DFT results

| Compound | Symmetry | Functional | Total magnetic moment per atom [μB/atom] |
|---|---|---|---|
| Sc2(CN2)3 | P6/mmm, no. 191 | r²SCAN | 0.00 |